Calculated properties

alpha-MnTe [P63/mmc] was studied in DFT (r2SCAN), where its net magnetic moment μ equals 0.00 μB/atom.

LaRh₂Al₃ [P6/mmm, no. 191] was studied in DFT (r2SCAN), where its net magnetic moment μ equals 0.09 μB/atom.

Within r2SCAN+rVV10, Sr₂CuO₂I₂ [I4/mmm, no. 139] is found to have a net magnetic moment μ of 0.00 μB/atom.

Within DFT (r2SCAN), NiPd₇Cu₄ [P1̄, no. 2] is found to have a net magnetic moment μ of 0.16 μB/atom.